Task: estimate the HSE12s result for Mn₂Fe₃ [Fmmm] (under an applied pressure of 12 GPa) (remark: doubtful: it relaxed to a cell whose proportions differ from the given one's by over 8%).
Answer: computed E_gap 0.0 eV

Q: What does HSE12s give for NbRuCo₂ [P4/mmm] (constrained to the VRuCo₂ lattice) (remark: doubtful)?
A: The wavenumber of the lowest-lying optical phonon at the Brillouin zone centre (negative if imaginary) is 230.1 1/cm.

Task: estimate the r2SCAN meta-GGA result for ordered Mg₀.₄Zn₀.₆O [I4̄m2].
Answer: computed smallest direct gap 1.902 eV
Experimentally, Mg0.4Zn0.6O (alloy, wurtzite, P63mc) has an optical gap of 4.35 eV (film, 298 K, approximate, excitonic absorption edge, barrier layers, optical transmittance).

Q: What does SevenNet-l3i5 (machine-learned potential) give for Lu₃AuO₆ [P1̄] (constrained to the Lu₃CuO₆ lattice) (remark: without LO-TO splitting)?
A: The top zone-centre optical mode is 668 1/cm.

Task: estimate the PET-OMat-S (machine-learned potential) result for CaHgCl₂ [R3̄m] (shear strain of +2.25% between the [0001] and [112̄0] directions) (remark: doubtful: it relaxed to a cell whose proportions differ from the given one's by over 8%).
Answer: E(ε) − E(0) 0.007 meV/atom and τ 0.001 GPa

Q: What does GW (G0W0@HSE06) give for CsLiTeBr₅Cl [P1]?
A: The computed E_gap is 4.6 eV.

Q: What does MACE-MPA-0 (machine-learned potential) give for KLu₂NbO₆ [C2/m]?
A: The wavenumber of the lowest-lying optical phonon at the Brillouin zone centre (negative if imaginary) is 18.88 1/cm.

Task: estimate the r2SCAN meta-GGA result for CoNiFe [Imm2].
Answer: heat of formation 0.0 eV per atom

Q: What does HSE06 hybrid DFT give for Ca₂Co₂BSi [Immm] (ε_biax = -3% in the (100) plane) (remark: doubtful)?
A: The E(ε) − E(0) is 17.64 meV/atom.

Task: estimate the DD-r²SCANH result for Ba₂AgO₂F [R3̄m].
Answer: computed smallest direct gap 5.186 eV

Q: What does r2SCAN meta-GGA give for BAl₃P₃As [Pm] (remark: without LO-TO splitting)?
A: The top zone-centre optical mode is 615 1/cm.

Q: What does DFT (PBEsol) give for MnGaO3 [P63/mmc] (on the lattice of NiGaO3)?
A: The mean nearest-neighbor separation is 1.921 Å and the mean bond length between the Mn site and its 6 nearest neighbours is 2.028 Å.

Q: What does HSEsol give for ordered TiIn₀.₅Ga₀.₅ [P4/mmm] (constrained to the Ti₂InAl lattice)?
A: The computed E_gap is 0.0 eV.

Task: estimate the vdW-DF-cx result for WOF₄ [I4].
Answer: heat of formation -2.8 eV per atom
Measurements on WOF4 (C2/m) find a formation enthalpy of -1407 kJ/mol (298 K).

Task: estimate the r2SCAN meta-GGA result for HfNiC [P-62m].
Answer: V/N 11 Å³/atom

Q: What does MACE-MPA-0 (machine-learned potential) give for ordered Ga₀.₅Al₀.₅As₀.₇₅Sb₀.₂₅ [Cmm2] (uniaxial strain ∥ [010]: +3%, transverse dimensions constant)?
A: The wavenumber of the lowest-lying optical phonon at the Brillouin zone centre (negative if imaginary) is 71.88 1/cm.

Task: estimate the SOGGA result for tetragonal CaWO₄ (shear strain of +2.25% between the [001] and [110] directions).
Answer: E(ε) − E(0) 0.559 meV/atom and τ 0.620 GPa

Q: What does r2SCAN meta-GGA give for CsCuS [Cmcm] (ε_[010] = +2.4%, uniaxial)?
A: The cell length a is 5.291 Å, the b lattice parameter is 15.28 Å, the lattice parameter c is 5.053 Å, the ρ_calc is 3.715 g/cc, the mean nearest-neighbor separation is 2.641 Å and the shortest S–X distance (X in the first shell) is 2.150 Å.

Task: estimate the PET-OMat-S (machine-learned potential) result for CaPt₂BP [I4mm].
Answer: wavenumber of the lowest-lying optical phonon at the Brillouin zone centre (negative if imaginary) 38.60 1/cm

Task: estimate the PET-MAD-S 1.6 (machine-learned potential) result for SrAu₅ [F4̄3m].
Answer: heat of formation -0.4 eV per atom

Task: estimate the r²SCAN+SOC result for Ba₃MgZn₂Cu₆ [C2/m] (remark: doubtful).
Answer: density of states within about 0.4 eV of the Fermi energy 0.496 states/eV per atom

Task: estimate the r²SCAN+rVV10 result for HfTeH₂ [R3̄m] (remark: doubtful: the gap is so narrow that the bands may be inverted).
Answer: effective mass of electrons 0.41 m_e

Q: What does HSE06 hybrid DFT give for Ba4N2FCl [R-3m]?
A: The heat of formation is -1.6 eV per atom.

Q: What does PET-MAD-S 1.6+D3(BJ) (machine-learned potential) give for Cs₂Rb₂TeHI [Imm2]?
A: The V/N is 43 Å³/atom.

Task: estimate the HISS result for ordered MgSnP₁.₅As₀.₅ [C2] (ε_biax = +1.5% in the (001) plane).
Answer: computed smallest direct gap 2.263 eV, E(ε) − E(0) 3.802 meV/atom and mean in-plane normal stress in the tension-positive convention 1.597 GPa

Task: estimate the DFT-LDA result for ScTaC₂ [R3̄m] (constrained to the YTaC₂ lattice).
Answer: density of states within about 0.2 eV of the Fermi energy 0.159 states/eV per atom and mean Fermi speed 5.968 10⁵ m/s

Task: estimate the OFR2 result for Ti₇Ge [Pm3̄].
Answer: heat of formation -0.2 eV per atom

Q: What does DFT (PBEsol) give for AgIn₄ [C2/m] (remark: without LO-TO splitting)?
A: The top zone-centre optical mode is 124 1/cm.

Task: estimate the TM result for Zr₆Cr₃Ir₂Au [Cmmm].
Answer: net magnetic moment μ 0.2 Bohr magnetons per atom

Q: What does r2SCAN meta-GGA give for BeZnPb2As4 [I-4]?
A: The ρ_calc is 6.560 g/cc, the mean nearest-neighbor separation is 2.411 Å, the cell length a is 5.817 Å, the lattice parameter c is 11.80 Å and the mean Pb–neighbor distance (4 nearest neighbors) is 2.720 Å.

Q: What does PET-OMat-S+D3(BJ) (machine-learned potential) give for CdO [R3m] (uniaxial strain ∥ [0001]: +2%, transverse dimensions constant)?
A: The wavenumber of the lowest-lying optical phonon at the Brillouin zone centre (negative if imaginary) is 51.80 1/cm.

Q: What does DFT (PBEsol) give for HfRh₂Pt [P4/mmm]?
A: The density of states within about 0.2 eV of the Fermi energy is 0.629 states/eV per atom, the mean Fermi speed is 4.846 10⁵ m/s, the modulus of rigidity (Hill average) is 141.1 GPa, the VRH-averaged elastic modulus E is 357.1 GPa, the c11 is 397.4 GPa and the c12 is 179.3 GPa.